| crystal | case | functional | remark | result |
|---|---|---|---|---|
| bare cubic TaN(100), distorted | reaction Hf(NMe2)4 → Hf(NMe2)3* + NMe2* (Hf(NMe2)4 = tetrakis(dimethylamido)hafnium) at a full inhibitor layer of (dimethylamino)trimethylsilane (bound by SiMe3(NMe2) → SiC5H14N* + ½ H2; 1.9 per nm²), 1.54 nm² cell | rev-vdW-DF2//r2SCAN+rVV10 | not checked against measurements; its electronic state is in doubt; the ideal slab's distortion is peculiar to this cell | energy of the adsorbed products relative to the separated reactants -0.15 eV |
| bare NiAl(110) | reaction Hf(NEtMe)4 → C12H31HfN4* + H* (by C-H scission; Hf(NEtMe)4 = tetrakis(ethylmethylamido)hafnium), 0.92 nm² cell | optB88-vdW//r2SCAN+rVV10 | not checked against measurements | energy of the adsorbed products relative to the separated reactants -1.66 eV |
| clean W(110) surface | reaction HfCl4 → HfCl3* + Cl* at a full inhibitor layer of acetone (bound by acetone → C3H5O* + ½ H2; 4.7 per nm²), less one molecule per cell,, slab cell with a surface area of 1.48 nm² | r2SCAN+rVV10 | not checked against measurements | energy of the adsorbed products relative to the separated reactants -0.90 eV |
| (0001) surface of wurtzite CoO bearing 5.7 bridging OH groups per square nanometre, representing cobalt native oxide | reaction [C4H9O3P]* + MoO2Cl2 → Cl* + [C4H9O3P]MoO2Cl* at a full inhibitor layer of butylphosphonic acid (bound by BuPO3H2 → PC4H10O3* + H*; 2.8 per nm²), less one molecule per cell,, slab cell with a surface area of 1.40 nm² | optB88-vdW//r2SCAN+rVV10 | not checked against measurements; other bonds change too; this method nearly closes the oxide's gap | energy of the adsorbed products relative to the separated reactants -1.69 eV |
| Mo(110) with a (2×1) array of threefold-coordinated O adatoms at a coverage of 0.5 ML | reaction RuCp2 → C10H9Ru* + H* (by C-H scission, on the surface's metal atoms; RuCp2 = bis(cyclopentadienyl)ruthenium), slab cell with a surface area of 1.12 nm² | rev-vdW-DF2//r2SCAN+rVV10 | not checked against measurements | energy of the adsorbed products relative to the separated reactants -0.72 eV |
| amorphous HfO2 with 6.7 OH per nm² | reaction Hf(NMe2)4 → HfC8H24N4(H)* (in which the surface's O-H bond parts, with what it took from the surface in brackets; Hf(NMe2)4 = tetrakis(dimethylamido)hafnium) at a full inhibitor layer of imidazole (bound by imidazole + OH* → C3H3N2* + H2O; 3.3 per nm²), less one molecule per cell,, 1.19 nm² cell | HSE06-D3(BJ)//r2SCAN+rVV10 | not checked against measurements; one patch of a glass that a learned potential made | energy of the adsorbed products relative to the separated reactants -2.19 eV |
| amorphous WO3 with 4.1 OH per nm² (a model of tungsten's native oxide) | reaction [C2H3O2]* + MoCl5 → Cl* + [C2H3O2]MoCl4 at a full inhibitor layer of acetic acid (bound by AcOH + OH* → C2H3O2* + H2O; 3.4 per nm²), 1.46 nm² cell | HSE06-D3(BJ)//r2SCAN+rVV10 | not checked against measurements; one patch of a glass that a learned potential made | energy of the adsorbed products relative to the separated reactants -0.84 eV; ΔE, separated reactants → separated products -0.05 eV |
| clean Cu(111) surface | reaction C6H9* + H2 → BuCCH + H* at a full inhibitor layer of 1-hexyne (bound by BuCCH → C6H9* + ½ H2; 6.1 per nm²), slab cell with a surface area of 1.48 nm² | optB88-vdW//r2SCAN+rVV10 | r2SCAN+rVV10 missed its lab check on layers' densities and losses | energy of the adsorbed products relative to the separated reactants -0.10 eV; ΔE, separated reactants → separated products 1.50 eV; ΔE_rxn (separated reactants → separated products, surface annealed) 1.28 eV; desorption energy E_des of the gas-phase product 1.60 eV |
| OH-terminated amorphous SiO2 (4.1 OH nm⁻²) | reaction [C2H3O2]* + CoCp(CO)2 → [C2H3O2]Co(C5H5)(CO)* + CO (CoCp(CO)2 = dicarbonyl(cyclopentadienyl)cobalt) at a full inhibitor layer of acetic acid (bound by AcOH + OH* → C2H3O2* + H2O; 3.4 per nm²), slab cell with a surface area of 1.45 nm² | rev-vdW-DF2//r2SCAN+rVV10 | not checked against measurements; one patch of a glass that a learned potential made; the slab has a lower form | energy of the adsorbed products relative to the separated reactants 1.28 eV; ΔE, separated reactants → separated products 1.65 eV |
| (2×1)-reconstructed Si0.5Ge0.5(100) with each dimer atom capped by one H | reaction Si-H* + Hf(NEtMe)4 → Si-Hf(NEtMe)3* + HNEtMe (Hf(NEtMe)4 = tetrakis(ethylmethylamido)hafnium), slab cell with a surface area of 1.22 nm² | optB88-vdW//r2SCAN+rVV10 | not checked against measurements; one random arrangement of the alloy | energy of the adsorbed products relative to the separated reactants -0.77 eV; ΔE, separated reactants → separated products -0.27 eV; ΔE_rxn (separated reactants → separated products, surface annealed) -0.41 eV; desorption energy E_des of the gas-phase product 0.50 eV |
| clean (111) face of CoSi2 exposing a Si-Co-Si triple layer | reaction aniline → C6H6N* + H* (by C-H scission), slab cell with a surface area of 1.10 nm² | r2SCAN+rVV10 | not checked against measurements | energy change from isolated reactants to adsorbed products, surface annealed -0.99 eV |
| clean Ru(0001) surface | reaction [C4H11O3Si]* + HfCl4 → Cl* + [C4H11O3Si]HfCl3* at a full inhibitor layer of butyltrihydroxysilane (bound by Si(nBu)(OH)3 → SiC4H11O3* + ½ H2; 5.1 per nm²), less one molecule per cell,, slab cell with a surface area of 1.57 nm² | optB88-vdW//r2SCAN+rVV10 | not checked against measurements; the reference layer relaxed to a lower form | energy of the adsorbed products relative to the separated reactants -1.18 eV |
| amorphous Al2O3 with 7.2 OH per nm² | reaction MoCl5 → MoCl4* + Cl* at a full inhibitor layer of 1,2-ethanedithiol (bound by ethanedithiol + OH* → C2H5S2* + H2O; 2.7 per nm²), 1.11 nm² cell | rev-vdW-DF2//r2SCAN+rVV10 | not checked against measurements; one patch of a glass that a learned potential made; the slab has a lower form | energy of the adsorbed products relative to the separated reactants -0.29 eV |
| clean (100) surface of TiN | reaction [C6H5O3P]H* + Ru(EtCp)2 → [C6H5O3P]Ru(EtCp)* + EtCpH (Ru(EtCp)2 = bis(ethylcyclopentadienyl)ruthenium) at a full inhibitor layer of phenylphosphonic acid (bound by PhPO3H2 → PC6H6O3* + ½ H2; 4.5 per nm²), less one molecule per cell,, slab cell with a surface area of 1.78 nm² | rev-vdW-DF2//r2SCAN+rVV10 | not checked against measurements | energy of the adsorbed products relative to the separated reactants 2.24 eV; ΔE, separated reactants → separated products 2.66 eV |
| β-Si3N4(0001) with 6.0 OH and 6.0 NH per nm², carrying the product of O-H* + RuCp2 → O-Ru(C5H5)* + CpH | reaction Ru(C5H5)* + H2 → RuH* + CpH, 1.50 nm² cell | ωB97M-V//r2SCAN+rVV10 | not checked against measurements; the slab has a lower form | ΔE, separated reactants → separated products 2.49 eV |
| OH-terminated amorphous InGaZnO4 (6.9 OH nm⁻²) | reaction O-H* + Hf(MeCp)2Me(OMe) → O-Hf(MeCp)2(OMe)* + CH4 (Hf(MeCp)2Me(OMe) = methoxo(methyl)bis(methylcyclopentadienyl)hafnium), slab cell with a surface area of 1.16 nm² | rev-vdW-DF2//r2SCAN+rVV10 | not checked against measurements; one patch of a glass that a learned potential made; the slab has a lower form | energy of the adsorbed products relative to the separated reactants -2.25 eV; ΔE, separated reactants → separated products -2.22 eV; desorption energy E_des of the gas-phase product 0.02 eV |